Ga4AlP2N2Sb (No. 44) / HSE06 (remark: doubtful: the cell and its end members may not have kept one structure) / enthalpy of mixing ΔH_mix from the Imm2 end members Ga4AlP4Sb and Ga4AlN4Sb 79.69 meV/atom